DFT results

| Crystal | Space group | System | Functional | Result |
|---|---|---|---|---|
| HfZr3O8 | P-4m2 | - | PET-OMat-S (machine-learned potential) | atomic volume 11.5 Å^3/atom |
| Zn5HgS4Se2 | Cm | +1.5% isotropic strain within the (001) plane | GGA-PBE | reciprocal of the direction-averaged inverse hole effective mass 0.339 mₑ; elastic strain energy 3.737 meV atom⁻¹; direction-averaged in-plane stress σip (positive for tension) 1.755 GPa |
| B5P3As2 | R3m | - | PBE0 | calculated energy gap 2.39 eV |
| lithium lanthanum iron oxide LiLa2FeO6 | R-3 | -1.2% isotropic strain within the (0001) plane | GGA-PBEsol | highest spin moment of any atom 2.270 μB; elastic strain energy 2.550 meV atom⁻¹; direction-averaged in-plane stress σip (positive for tension) -2.824 GPa |
| lead zirconium hafnium oxide Pb2ZrHfO6 | P4mm | - | GGA-PBE | electron effective mass 0.33 mₑ |
| HfMo3N4 | Cmmm | - | vdW-DF-C09 | N(E) within ~0.2 eV of EF 0.674 states/eV per atom |
| NiAl2 intermetallic | Immm | +3.6% shear deformation between [010] and [001] | LAK | N(E) within ~0.2 eV of EF 0.266 states/eV per atom; average electron speed at the Fermi level 7.465 10⁵ m/s |
| Mo3W3B2P2 | Amm2 | - | GGA-PBEsol | enthalpy of formation -0.30 eV atom⁻¹ |